With r2SCAN, we obtain for Sr12GeAs3N4 [P21/m] a magnetic moment of 0.00 μB/atom.
Calculations on NaTi9Ta4NS25 [P1] with r2SCAN yield a magnetic moment of 0.00 μB/atom.